Simulation summary

| Compound | Symmetry | Case | Functional | Remark | Calculated VBM–CBM gap [eV] | experiment |
|---|---|---|---|---|---|---|
| (10-10)-oriented trigonal U4ReOsAl6 surface | P-3m1 | d_slab = 9.0 Å | PBEsol | - | 0.0 | - |
| (0001)-oriented hexagonal Co3Ni3Cu surface | P63/m | d_slab = 10.0 Å | HSE06 | - | 0.0 | - |
| (110)-oriented cubic MgZrRhIn surface | F-43m | d_slab = 7.0 Å | r2SCAN | - | 0.0 | - |
| (010)-oriented triclinic In2Al2AsSb3 surface | P1 | d_slab = 6.6 Å | HSE12s | - | 0.6 | - |
| tetragonal Zr4AlAs | P4/mcc | - | HISS | - | 0.0 | - |
| triclinic Li4Tl2Al2Se3S5 | P1 | - | PBEsol | - | 1.8 | - |
| K2Pd3Te4 | Fmmm | (001) surface, 6.7 Å film | GW (G0W0 from r²SCAN) | - | 1.9 | - |
| H2CoO2 | P-3m1 | sheet, 2 layers | rMGGAC | - | 0.0 | - |
| (100)-oriented tetragonal LaIrRhSb2 surface | P4/nmm | d_slab = 4.6 Å | PBEsol | - | 0.0 | - |
| (010)-oriented orthorhombic PdSnS surface | Pca21 | d_slab = 6.1 Å | HSE06 | - | 0.0 | - |
| K2SBr6 | Fm-3m | - | r2SCAN | - | 1.5 | - |
| monoclinic Ge6TeSe5 | Cm | - | PBE0 | doubtful | 1.0 | - |
| (10-11)-oriented rhombohedral KCaBr3 surface | R-3 | d_slab = 12.5 Å | WC | - | 4.0 | - |
| tetragonal LaNi2SnP | P4/nmm | - | HSEsol | - | 0.0 | - |
| (001)-oriented tetragonal Sc5SbTe4 surface | I4/m | d_slab = 8.7 Å | PBEsol | - | 0.0 | - |
| K2UO4 | I4/mmm | (001) surface, 6.6 Å film | HSE06 | - | 4.0 | - |
| (110)-oriented tetragonal CoNiCu3Al5 surface | P4mm | d_slab = 8.2 Å | r2SCAN | - | 0.0 | - |
| orthorhombic SiO2 | Ibam | - | TPSSh | - | 7.1 | SiO2 (phase not stated): band gap = 9.2 eV |
| cubic RbCdF3 | - | - | HSE06@PBE | - | 5.1 | - |
| monoclinic SrCaSiGeN2 | Pm | - | HSEsol | - | 0.0 | - |
| (010)-oriented orthorhombic Pd3Cu2In surface | Cmmm | d_slab = 6.2 Å | HSE06 | - | 0.0 | - |
| BaCrS2 | P4/nmm | - | HSE06 | doubtful | 0.7 | - |
| Ir3Rh | Pm-3m | (111) surface, 17.6 Å film | MS1 | - | 0.0 | - |
| (11-20)-oriented rhombohedral CuInS2 surface | R3m | d_slab = 9.7 Å | PBEsol | doubtful: the gap is so narrow that the bands may be crossed or inverted | 0.1 | bulk CuInS2 (chalcopyrite): band gap = 1.5 eV (direct, rounded value) |
| TiAuZn2 | - | (110) slab, with a thickness of about 9 Å | HSEsol | - | 0.0 | - |
| ZrPd2In | - | (110) slab, around 7 angstroms thick, outermost indium swapped out for aluminum | LDA | - | 0.0 | - |
| monoclinic Cs2PbSn2Te4 | C2/m | - | optPBE-vdW | - | 0.7 | - |
| (110)-oriented cubic LiNbOsSn surface | F-43m | d_slab = 8.9 Å | HISS | - | 0.0 | - |
| ScPdAu4 | - | (010) slab, roughly 9 angstroms thick, using the ordered phase's crystallographic axes, outermost gold atoms replaced by silver | PBEsol | - | 0.0 | - |
| (100)-oriented tetragonal Cu7GaSi2 surface | I4/mmm | d_slab = 7.9 Å | BEEF-vdW | - | 0.0 | - |
| cubic Pd2AuZn | Fm-3m | - | r2SCAN | - | 0.0 | - |
| BiSbTe2O7 | C2 | - | r²SCAN+D3(BJ) | - | 3.0 | - |